First-principles data

formula, space group, system, theory, remark, result
the gas-phase reaction Hf(NMe2)3(NEt2) → Hf(NHEt)(NMe2)3 + C2H4, -, -, ωB97M-V//PBE0-D3(BJ), not checked against measurements, one-step activation enthalpy at 298 K 273.7 kJ mol⁻¹; Gibbs free energy of activation at 298 K and 1 bar (one step) 275 kJ mol⁻¹; Gibbs free energy of activation at 500 K and 1 bar (one step) 275 kJ mol⁻¹; Gibbs free energy of activation at 700 K and 1 bar (one step) 275 kJ mol⁻¹
monoclinic ZrO₂, "P2₁/c, monoclinic", "Zr-site As, charge -2, spin 1/2, about C1 symmetry, nucleus: O with 2 Zr at 1.97 to 1.98 Å, 2.61 Å from the atom with the most spin", HSE, this charge is never the stable one, ¹⁷O isotropic hyperfine coupling constant -32.0 MHz; anisotropic ¹⁷O hyperfine coupling constant b (A∥ = a + 2b) -4.41 MHz; ¹⁷O quadrupole coupling constant 0.89 MHz; electric field gradient asymmetry parameter 0.58; Voronoi spin population of the atom 0.039 electrons; Ns↑ − Ns↓ in the atom's PAW sphere 0.004 electrons
dissociation of adsorbed Al(C₂H₅)₃ into adsorbed Al(C₂H₅)₂ and C₂H₅ on mixed Al/Ni-terminated NiAl(110) precovered with 12.8 aluminum atoms per nm², -, surface cell area 0.94 nm², harmonic transition-state theory on rev-vdW-DF2, "this method missed its lab check on clean surfaces' barriers; no saddle, as the path falls straight to the products; may be too fast, as any rise to the separated fragments isn't counted", reactive sticking coefficient at 300 °C (log10) 0.0
β-Si₃N₄, "P6₃/m, hexagonal", "Si-site Mn, Δμi = 0 for all elements, relative to the elemental phases", r2SCAN with HSE06 band edges, not checked against measurements, formation energy (EF = Eg/2) 2.94 eV; thermodynamically stable charge state at EF = E_VBM + Eg/2 -1 e
Al-terminated θ-CuAl₂(001) surface with one O adatom per supercell, -, surface area per cell: 144 Å², r²SCAN, not checked against measurements, k∥-conserving fraction of electron reflection 0.87; fraction of electrons reflected into a different band 0.20
α-cristobalite SiO2(101) with 2.4 OSiMe3 and 2.4 OH per nm², -, "surface O atom (bonded to Si, and to O of the adsorbate; 5.5 Å below the adsorbate-free surface's top heavy atom) beside adsorbed atomic O, coverage 0.61 per nm²", PBEsol ΔSCF on r2SCAN+rVV10 geometries, "its lab check passed, but had no case like this; one of several forms of this termination; at best metastable, as a reacted form is lower; a bond of the surface opens; less sure, as electrons probably drifted into a level that the hole pulls down", binding energy Eb of the oxygen 1s level with respect to the vacuum level of the surface without adsorbates (calibrated to one measured line) 538.19 eV; XPS chemical shift of O 1s from the substrate component 0.97 eV
N vacancy with added O near the interface of SiO2 on the polar faces of GaN, -, "1.3 Å inside GaN from interface 1, SiO₂/GaN on the (0001) Ga face", r²SCAN, one site in one model; shallow levels aren't counted; a charge that is stable in HSE06 wasn't tried in r2SCAN, equilibrium defect charge state across the full band gap of GaN 1 e
[Ir(NH₃)₅(H₂O)]4+ (solvent: water), -, "octahedral coordination, spin doublet", ωB97M-V/SMD//B3LYP-D4 with no outer waters, -, lowest Wiberg bond order from Ir to ammonia 0.47; highest Wiberg bond order from Ir to ammonia 0.57; Wiberg bond index between iridium and the aqua ligand 0.51
monoclinic Ga₂O₃, -, "O-site As, O site surrounded by 3 Ga atoms averaging 1.91 Å away, m_tot(q = +3) = 0 μB, m_tot(q = +2) = 1 μB, q = +3 not in its ground-state configuration", HSE, "it has rearranged away from the named sites; one charge is never the lowest (negative U); from an extrapolated curve; such barriers missed their lab check, and real ones can be far lower", "classical barrier for electron capture at charge state +3 (configuration-coordinate diagram) 0.01 eV; Marcus electron-capture barrier, q = +3 0.01 eV"
low-density a-InGaZnO₄ (ρ = 5.24 g/cm³), -, "O atom (bonded to 2 Ga and 1 Zn; 3.39 Å from the defect) at interstitial H (charge +1; as a hydroxyl; nearest metals Ga at 2.4 Å, Ga at 2.5 Å, Zn at 2.9 Å, Zn at 3.1 Å and Ga at 3.2 Å)", r²SCAN, "not checked against measurements; a learned potential made the glass; without the cell's charged background, about 0.2 eV higher per unit of positive charge; with the core hole its sign may differ", initial-state O 1s core-level binding energy shift relative to the O average in the defect-free film 0.07 eV; initial-state ΔBE(O 1s) vs. the same atom without the defect 0.09 eV
aqueous reaction of OH⁻ and N(CH₃)₄⁺ with Si(NH₂)₃-NHSiH₃ (a model cluster for Si3N4) that breaks the Si–N bond, -, "extra explicit H2O: 3, etchant: 1 mol/L, preassociated, mechanism: associative", r2SCAN-D4/SMD//B3LYP-D4, this method missed its lab check; the change with temperature is unreliable; ωB97M-V's Si-N barriers are far below those from measured etch rates, log10 of the per-bond transition state theory rate in s⁻¹ at 80 °C with 1 M preformed etchant complex 1.0
pair of neutral B and Pd atoms in vacuum, -, "lowest electronic state found, head-on collision, vs. center-of-mass energy", scalar-relativistic PBE0, not checked against measurements, internuclear separation at closest approach for E = 1 eV 1.327 Å; internuclear separation at closest approach for E = 3 eV 1.272 Å; internuclear separation at closest approach for E = 10 eV 1.151 Å; internuclear separation at closest approach for E = 30 eV 0.989 Å; internuclear separation at closest approach for E = 100 eV 0.786 Å; internuclear separation at closest approach for E = 300 eV 0.588 Å
TiSi, Pnma, "free-standing 0.82 nm diameter [001] nanowire, 18 atoms per repeat, as Ti9Si9, 300 K, current along the wire", PBEsol on rescaled r2SCAN geometries, not checked against measurements; very sensitive to the Fermi level, ballistic quantum conductance at ΔEF = -0.2 eV 2.48 G₀; ballistic quantum conductance at ΔEF = -0.1 eV 3.04 G₀; ballistic quantum conductance at ΔEF = +0.1 eV 2.60 G₀; ballistic quantum conductance at ΔEF = +0.2 eV 3.90 G₀
the gas-phase dissociation MoMeCl5 → MoCl5 + CH3, -, -, PBE0-D3(BJ)//ωB97X-D3(BJ), not checked against measurements, bond dissociation energy (BDE) at 0 K 0.40 eV
gas-phase reaction SiH3OCH(CH2N(CH3)2)(CH3) → CH3N(CH3)CH2C(CH3)O + SiH4, -, -, ωB97M(2)//PBE0-D3(BJ), not checked against measurements, enthalpy change for the reaction at 298 K 145.0 kJ mol⁻¹
one Sc atom on free-standing pristine monolayer 1H-MoSe2, -, -, rev-vdW-DF2 on r2SCAN+rVV10 geometries, the same calculation in r2SCAN+rVV10 missed its lab check, "energy at the penetration transition state, referenced to the free atom -0.72 eV"